Calculated properties

AuBi₂As, (112̄0) slab, ~10 Å thick, indexed on the ordered crystal's axes / v2-sregTM (remark: doubtful) / average DOS within approximately ±0.2 eV of the Fermi level 0.420 states/eV per atom
Y₂RhZn₆ (space group No. 164) / r2SCAN / average DOS within approximately ±0.2 eV of the Fermi level 0.554 states/eV per atom
RuRh₂Pd (112̄0) (space group No. 166), thickness t = 8.0 Å / HSE12 / average DOS within approximately ±0.2 eV of the Fermi level 0.627 states/eV per atom
Au₄ZnGe (010) (space group No. 70), thickness t = 6.7 Å / r2SCAN / average DOS within approximately ±0.2 eV of the Fermi level 0.435 states/eV per atom
inverse Heusler Mn₂CoGa / HSE06 (remark: doubtful: the run may have ended in a false, metastable or unconverged electronic or spin state) / average DOS within approximately ±0.2 eV of the Fermi level 0.195 states/eV per atom / spin polarization near the Fermi level 44.04 % / maximum local spin moment 3.697 Bohr magnetons
Sc₃RhNi₂Sn₃ (101̄0) (space group No. 189), thickness t = 12.6 Å / r2SCAN / average DOS within approximately ±0.2 eV of the Fermi level 0.563 states/eV per atom
YTi₂Co₂ (100) (space group No. 139), thickness t = 16.4 Å / r2SCAN / average DOS within approximately ±0.2 eV of the Fermi level 0.885 states/eV per atom
RhNi₃ (111) (space group No. 221), thickness t = 8.2 Å / LDA (remark: doubtful) / average DOS within approximately ±0.2 eV of the Fermi level 1.923 states/eV per atom
VW (space group Fd-3m), (111) surface, 14.1 Å film / PBEsol / average DOS within approximately ±0.2 eV of the Fermi level 0.905 states/eV per atom
Ca2Rh (space group Fm-3m), (111) surface, 11.8 Å film / optB86b-vdW / average DOS within approximately ±0.2 eV of the Fermi level 0.875 states/eV per atom
Ta₃W (0001) (space group No. 166), thickness t = 4.7 Å / HSE06 / average DOS within approximately ±0.2 eV of the Fermi level 0.868 states/eV per atom
Zr2PtSi2Ge, (100) film, about 8 Å thick (on the ordered crystal's own axes), with Sn for the outermost Ge / PBEsol / average DOS within approximately ±0.2 eV of the Fermi level 0.547 states/eV per atom
BaPt₃ (space group No. 166) / LDA / average DOS within approximately ±0.2 eV of the Fermi level 0.533 states/eV per atom
GdB2 (space group P6/mmm) / r2SCAN / average DOS within approximately ±0.2 eV of the Fermi level 0.387 states/eV per atom / Fermi velocity averaged over the Fermi surface 5.098 10⁵ m/s / spin polarization near the Fermi level -36.42 % / maximum local spin moment 6.917 Bohr magnetons
BaMnFeAs₂ (space group No. 119) / PBEsol (remark: doubtful) / average DOS within approximately ±0.2 eV of the Fermi level 0.626 states/eV per atom / spin polarization near the Fermi level 35.19 % / G_H 37.46 GPa / polycrystalline Young's modulus (Hill) 91.03 GPa / elastic stiffness c11 100.4 GPa / elastic stiffness c12 15.94 GPa
AgAl (100) (space group No. 12), thickness t = 8.2 Å / vdW-DF-C09 (remark: doubtful) / average DOS within approximately ±0.2 eV of the Fermi level 0.301 states/eV per atom
LaZnAsN (112̄0) (space group No. 160), thickness t = 4.0 Å / r2SCAN / average DOS within approximately ±0.2 eV of the Fermi level 0.960 states/eV per atom
Cr₃Pd₂, (110) slab, thickness ~8 Å, Ta replacing the outermost Cr atoms / rev-vdW-DF2 / average DOS within approximately ±0.2 eV of the Fermi level 1.159 states/eV per atom / spin polarization near the Fermi level -2.48 % / maximum local spin moment 0.233 Bohr magnetons
ScRh₂Si₂ (space group No. 139) / r2SCAN / average DOS within approximately ±0.2 eV of the Fermi level 0.402 states/eV per atom
IrRh2Pt (space group R-3m), (11-20) surface, 4.1 Å film / MS0 / average DOS within approximately ±0.2 eV of the Fermi level 2.132 states/eV per atom
Fe₂CoPd₃ (110) (space group No. 123), thickness t = 5.6 Å / PBEsol / average DOS within approximately ±0.2 eV of the Fermi level 1.210 states/eV per atom / maximum local spin moment 3.228 Bohr magnetons
ordered W₀.₆Mo₀.₄ (0001) (space group No. 166), thickness t = 13.6 Å / r2SCAN / average DOS within approximately ±0.2 eV of the Fermi level 0.562 states/eV per atom
TiCrIrZn (110) (space group No. 216), thickness t = 4.3 Å / r2SCAN (remark: doubtful) / average DOS within approximately ±0.2 eV of the Fermi level 0.684 states/eV per atom / spin polarization near the Fermi level -29.13 % / maximum local spin moment 3.569 Bohr magnetons
Zr₄N₃ (space group No. 139) / PBEsol / average DOS within approximately ±0.2 eV of the Fermi level 0.476 states/eV per atom / G_H 105.2 GPa / polycrystalline Young's modulus (Hill) 272.5 GPa / elastic stiffness c11 359.6 GPa / elastic stiffness c12 194.1 GPa / elastic stiffness c13 123.5 GPa
Y₈FeGa₂ (110) (space group No. 12), thickness t = 9.5 Å / PBEsol / average DOS within approximately ±0.2 eV of the Fermi level 1.184 states/eV per atom
Sc₅As₄S (100) (space group No. 87), thickness t = 8.5 Å / r2SCAN+SOC / average DOS within approximately ±0.2 eV of the Fermi level 0.297 states/eV per atom
YScZnIn (space group F-43m), (110) surface, 10.0 Å film / LDA / average DOS within approximately ±0.2 eV of the Fermi level 1.006 states/eV per atom
Au₅Ag₆Zn (001) (space group No. 71), thickness t = 6.0 Å / PBEsol (remark: doubtful) / average DOS within approximately ±0.2 eV of the Fermi level 0.327 states/eV per atom
Sc4AgCu2Ga (space group R-3m), (10-10) surface, 5.4 Å film / HSE06 / average DOS within approximately ±0.2 eV of the Fermi level 0.563 states/eV per atom
Ga2AlNAs2 (space group Cm) / mBEEF / average DOS within approximately ±0.2 eV of the Fermi level 0.018 states/eV per atom
Pt₂GeSi₂ (010) (space group No. 11), thickness t = 7.2 Å / PBEsol / average DOS within approximately ±0.2 eV of the Fermi level 0.548 states/eV per atom
RaCrS₂, (001) slab, ~9 Å thick, indexed on the ordered crystal's axes / PBEsol / average DOS within approximately ±0.2 eV of the Fermi level 0.146 states/eV per atom / spin polarization near the Fermi level 63.65 % / maximum local spin moment 3.232 Bohr magnetons